DFT results

Calculations on CuZnAl2 (R-3m) with DFT (r2SCAN) yield an enthalpy of formation of -0.1 eV/atom. With DFT (r2SCAN), we obtain for orthorhombic Ir5CuZn6 (Cmmm) an enthalpy of formation of -0.2 eV/atom.